Computed values

r2SCAN+rVV10 gives the GeS (100)/BAs (110) interface an ideal work of separation (W_sep) of 0.84 J m-2, a shortest distance across the interface of 1.91 Å and an interface dipole barrier of -0.66 eV.